At the LDA level, a sheet of Pb4SeS3 shows an EA of 3.3 eV. At the r2SCAN+D3(BJ) level, the (111) face of antifluorite Be$_{2}$B in No. 225 (15.8 Å film) (remark: doubtful: it includes the strain energy of another functional's geometry) shows a specific surface energy of 2.2 J/m2. At the r²SCAN level, the (10$\bar{1}$0) face of hexagonal intermetallic NaHg$_{2}$ in No. 191 (13.5 Å film) shows an electronic DOS in a window of about ±0.2 eV centered on the Fermi energy of 0.374 states/eV per atom. At the r²SCAN level, the point defect Ta$_{Nb}$ in trigonal NbMoC$_{2}$ (niobium molybdenum carbide) in No. 164 (11.1% Ta) shows a lattice parameter a of 3.021 Å, a lattice parameter c of 5.649 Å, an average distance from the dopant site to its 6 nearest neighbors of 2.263 Å and a change in cell volume per atom of 0.002 %. According to r²SCAN, the point defect Cd$_{In}$ (site 3 of 3) in trigonal In$_{3}$AlPAs$_{3}$ in No. 156 (1 in 12) has a theoretical widest band gap in the vicinity of the Fermi level of 0.828 eV and a theoretical energy of the lowest unoccupied state relative to the highest occupied state of 0.000 eV. According to PBEsol, a sheet of BiSc$_{2}$SbSe$_{2}$Te$_{4}$ has an EA of 4.8 eV. At the PBEsol level, cubic Li$_{3}$NbTe$_{4}$ (lithium niobium telluride) in No. 215 shows a mass density of 3.731 g cm⁻³, a mean distance to the closest neighbouring atom of 2.669 Å, a lattice parameter a of 6.525 Å and a Te–neighbour distance averaged over the 4 closest atoms of 2.725 Å. At the MACE-MPA-0+D3(BJ) (machine-learned potential) level, Al3InAsSb3 in R3m shows a volume per atom of 29 Å^3/atom.